compound, space group, method, E_f [eV per atom]
ZrTi2Co, Cmcm, r2SCAN, -0.2
Ca2MnRh3, R-3m, r2SCAN, -0.4
Sr4MgFe3O12, Im-3m, r²SCAN+U, -2.3
Sc2Zn5Sn, Cmcm, r2SCAN, -0.4
NiFe2(PO4)2, P21, r²SCAN+U, -2.1
Rb2AgCuBr5, Cmc21, r²SCAN+U+rVV10, -1.1
TiFeNi14, P4/mmm, r2SCAN, -0.1
FrCuSb2S4, C2/c, r²SCAN+rVV10, -0.6
CaScIn2, P4/mmm, r2SCAN, -0.5
K3Na3VCl8, R-3m, r²SCAN+U+rVV10, -2.0
Sc5Ir2Au2, Cmce, r2SCAN, -0.9
Fe3Zn, P2/m, r2SCAN, 0.0
La3Rh4Sn2, C2/m, r2SCAN, -0.8
CeMgN2, Pnma, r2SCAN, -1.3
La4SnPS2, P2/m, r²SCAN+rVV10, -1.9
YbAuSn, Imm2, r2SCAN, -0.8
Fe8Pt, I4/mmm, r2SCAN, -0.1
Mg3PdIn3, P63/mmc, r2SCAN, -0.3
Cs2Cu2NpSe4, C2/m, r²SCAN+rVV10, -1.2
SrPt2AlSi, P4/nmm, r2SCAN, -1.0
SrPd4In6, P-6m2, r2SCAN, -0.6
NiCrTeO6, P-31c, r²SCAN+U, -1.4
CrNiIr, Imm2, r2SCAN, -0.1
La5Ag3, P4/mmm, r2SCAN, -0.2
LiCmF4, I41/a, r2SCAN, -3.9
Ca4Zn, I4/mmm, r2SCAN, -0.1
Mg3Ga9Al2, Immm, r2SCAN, 0.0
Mg2InN, P63/mmc, r2SCAN, -0.6
TiPt8, I4/mmm, r2SCAN, -0.5
LiMn3(HSeO3)6(SeO3)2, R-3, r²SCAN+U, -1.2
YCrOTe2, C2/m, r2SCAN, -1.7
RbLa2CuS4, Cmcm, r²SCAN+rVV10, -2.0